Formula & Space group & Case & Method & Remark & Result \\
\hline
wurtzite GaN & P63mc & Si on Ga's site, charge +1, C3v symmetry, local vibrational mode: the 2nd highest of 5, mostly of atoms other than the defect's Si & DFT (r2SCAN) & may lie within the host's longitudinal optical band & harmonic wavenumber 772 cm-1; harmonic wavenumber (³⁰Si in place of ²⁸Si at the defect's Si) 772 cm-1; harmonic wavenumber (¹⁵N in place of ¹⁴N at an N 1.78 Å from the defect's Si) 758 cm-1 \\
amorphous SiO2 with 4.1 OH per nm² & - & band of the O-H stretch of hydrogen-bonded OH bonded to Si (the higher in wavenumber of 2 such; one mode per cell) at the reacting site after the step O-H* + SiH3(NiPr2) → O-SiH3* + HNiPr2, 1.5 nm² cell & r2SCAN+rVV10 & such values missed their lab check in r2SCAN+rVV10; one small patch, and a learned potential made the glass; the product may have lower forms & harmonic wavenumber 3599 cm-1; harmonic wavenumber with D in place of H 2621 cm-1 \\
hydroxylated α-Al2O3(0001), with 15.3 bridging OH per nm² & - & band of the O-H stretch of hydrogen-bonded OH bonded to two Al (one mode per cell) at the reacting site after the step O-H* + SiCl4 → O-SiCl3* + HCl, 1.4 nm² cell & rev-vdW-DF2 & such values missed their lab check in r2SCAN+rVV10; the product may have lower forms & harmonic wavenumber 3631 cm-1 \\
bare copper (111) substrate & - & band of the in-plane vibration of H bonded to three Cu (the lower in wavenumber of 2 such; one mode per cell) at the reacting site after the step aniline → NHPh* + H* (aniline dissociates at a bond to H), 0.9 nm² cell & r2SCAN+rVV10 & such values missed their lab check in r2SCAN+rVV10; the product may have lower forms & harmonic wavenumber 798 cm-1; harmonic wavenumber with D in place of H 566 cm-1 \\
baddeleyite-type hafnium dioxide & - & hydrogen in an interstitial position complexed with hafnium-site zirconium, charge -1, C1 symmetry, local vibrational mode: the 2nd highest of 3 & DFT (r2SCAN) & - & harmonic wavenumber 1398 cm-1; harmonic wavenumber (D in place of the defect's H) 1002 cm-1 \\
(10-10) surface of AlN with one NH$_{2}$ group bonded to each outermost aluminum and one hydrogen atom to each outermost nitrogen & - & band of the wag of CH2 bonded to C and N (2 modes per cell) at the reacting site after the step N-H* + Hf(NEtMe)4 → N-Hf(NEtMe)3* + HNEtMe, 0.9 nm² cell & DFT (PBEsol) & the product may have lower forms & harmonic wavenumber (intensity-weighted mean) 1298 cm-1 \\
diamond-cubic germanium & - & substitutional silicon complexed with substitutional nitrogen, at the measured lattice, charge +1, C3v symmetry, local vibrational mode: the 3rd highest of 4, shared by the defect's N and Si, 2-fold degenerate & DFT (r2SCAN) & - & harmonic wavenumber 311 cm-1; harmonic wavenumber (64-site cell, one k-point) 320 cm-1; harmonic wavenumber (³⁰Si in place of ²⁸Si at the defect's Si) 308 cm-1; harmonic wavenumber (¹⁵N in place of ¹⁴N at the defect's N) 307 cm-1 \\
β-Si$_{3}$N$_{4}$(0001) with 6.0 NH$_{2}$/nm² and 6.0 NH/nm² & - & band of the scissor of NH2 bonded to Si (7 modes per cell) at the reacting site before the step N-H* + MoF6 → N-MoF5* + HF, 1.5 nm² cell & r2SCAN+rVV10 & such values missed their lab check in r2SCAN+rVV10 & harmonic wavenumber (intensity-weighted mean) 1533 cm-1; harmonic wavenumber with D in place of H 1148 cm-1 \\
cubic indium sesquioxide & - & nitrogen in an interstitial position, charge 0, C1 symmetry, local vibrational mode: the highest of 3, mainly a stretch of O-N & PBEsol at r2SCAN's lattice & its lab check passed, but had no case like this & harmonic wavenumber 1155 cm-1 \\
Si(110) with adsorbed H covering the rest of the surface & - & band of the Si-H stretch of SiH bonded to three Si (2 modes per cell) at the reacting site after the step Cl* + H* → HCl(g) (at two bonded surface atoms (Si-Cl and Si-H)), 1.3 nm² cell & r2SCAN+rVV10 & the product may have lower forms & harmonic wavenumber (intensity-weighted mean) 2141 cm-1; anharmonic wavenumber (Morse estimate) 2060 cm-1; harmonic wavenumber with D in place of H 1539 cm-1 \\
HfSiO4 & I41/amd & Si on Hf's site next to interstitial H, charge -1, C1 symmetry, local vibrational mode: the 4th highest of 4, mainly a stretch of O-Si, in a phonon gap & DFT (r2SCAN) & its lab check passed, but had no case like this & harmonic wavenumber 725 cm-1; harmonic wavenumber (³⁰Si in place of ²⁸Si at the defect's Si) 720 cm-1; harmonic wavenumber (¹⁸O in place of ¹⁶O at an O 1.72 Å from the defect's Si) 711 cm-1 \\
4H-SiC & P63mc & Si on C's site, 4H polytype, charge 0, C3v symmetry, local vibrational mode: the highest of 2, mainly a stretch of Si-Si, in a phonon gap & RPBE at r2SCAN's lattice & its lab check passed, but had no case like this & harmonic wavenumber 667 cm-1 \\
hydrogen-terminated diamond (111) surface with one H on each surface C & - & band of the antisymmetric Si-C stretch of CH3 bonded to Si (mixed with the rock of CH3 bonded to Si; 2 modes per cell) at the reacting site after the step C-H* + SiMe3(NMe2) → C-SiMe3* + HNMe2, 0.9 nm² cell & DFT (PBEsol) & the product may have lower forms & harmonic wavenumber (intensity-weighted mean) 644 cm-1 \\
monoclinic ZrO2 & P21/c & interstitial N, charge +3, C1 symmetry, local vibrational mode: the highest of 3, mainly a stretch of O-N & RPBE at r2SCAN's lattice & its lab check passed, but had no case like this & harmonic wavenumber 1236 cm-1 \\
gaseous MnF2⁻ & - & quintet, anion of: manganese difluoride & ωB97X-D3(BJ) & - & harmonic wavenumber (mode 1 of 4 in ascending order) 120 cm-1; harmonic wavenumber (mode 2 of 4 in ascending order) 120 cm-1; harmonic wavenumber (mode 3 of 4 in ascending order) 488 cm-1; harmonic wavenumber (mode 4 of 4 in ascending order) 614 cm-1 \\
bare ruthenium (0001) substrate & - & band of the skeletal bend at B bonded to two F and Ru (the higher in wavenumber of 2 such; one mode per cell) at the reacting site before the step F* + BF2* → BF3 (earlier: BF3 dissociates at its bond to F), 1.0 nm² cell & rev-vdW-DF2 & such values missed their lab check in r2SCAN+rVV10 & harmonic wavenumber 545 cm-1 \\
monoclinic gallia & - & gallium-site silicon, charge +1, at a 4-fold site of Ga, Cs symmetry, local vibrational mode: the 3rd highest of 4 & HSE06 at r2SCAN's lattice & its lab check passed, but had no case like this; may lie within the host's longitudinal optical band & harmonic wavenumber 864 cm-1 \\
clean Si0.25Ge0.75(001)-2×1 & - & band of the Si-H stretch of SiH bonded to two Cl and Si (one mode per cell) at the reacting site after the step SiH2Cl2(g) → SiHCl2* + H* (at the two atoms of one dimer (bare Si and bare Si)), 2.5 nm² cell & DFT (PBEsol) & the product may have lower forms & harmonic wavenumber 2142 cm-1 \\